Calculated properties

P incorporated on the S sublattice in orthorhombic ZnBeS2 [Pmc21] was studied in the study of a defect (r2SCAN, against HSE06's band edges, with one trapped carrier's self-interaction removed), where its energy of formation of the defect with the Fermi energy at the gap centre, in the growth limit that favours it equals 0.21 eV. An interstitial H atom in monoclinic As2TeSe2 [P21/c] was studied in the study of a defect (r2SCAN+rVV10, against HSE06's band edges), where its energy of formation of the defect with the Fermi energy at the gap centre, in the growth limit that favours it equals 1.58 eV. Within the study of a defect (r2SCAN+rVV10, against HSE06's band edges, with one trapped carrier's self-interaction removed), Na incorporated on the Ca sublattice in orthorhombic TlCaI3 [Pnma] is found to have an energy of formation of the defect with the Fermi energy at the gap centre, in the growth limit that favours it of 0.15 eV, an energy of the luminescence band maximum of 2.16 eV and a classical barrier for nonradiative carrier capture of 1.37 eV. Within the study of a defect (r2SCAN+rVV10, against HSE06's band edges, with one trapped carrier's self-interaction removed), P on S's site in Zn2Ga2S5 [P-4] is found to have an energy of formation of the defect with the Fermi energy at the gap centre, in the growth limit that favours it of -0.04 eV.